Computed values

According to PBEsol on HSE06 geometries, Ga on Al's site next to interstitial N in wurtzite AlN [P63mc] (charge +1, spin 1, about Cs symmetry, nucleus: Al with 4 N at 1.84 to 1.88 Å, 2.62 Å from the atom with the most spin, mean of 2 alike) (remark: the isotropic part lacks core polarization) has an a_iso(²⁷Al) of 25.7 MHz and a ²⁷Al anisotropic hyperfine constant b (A∥ = a + 2b) of 4.62 MHz.

According to DD-PBE0 on HSE06 geometries, Ge on Al's site next to Ge on Al's site in α-Al2O3 [R-3c] (charge -1, spin 1/2, about C1 symmetry, nucleus: Al with 6 O at 1.82 to 1.99 Å, 2.85 Å from the atom with the most spin) (remark: this charge is never the stable one; the isotropic part lacks core polarization) has an a_iso(²⁷Al) of -4.91 MHz and a ²⁷Al anisotropic hyperfine constant b (A∥ = a + 2b) of 0.49 MHz.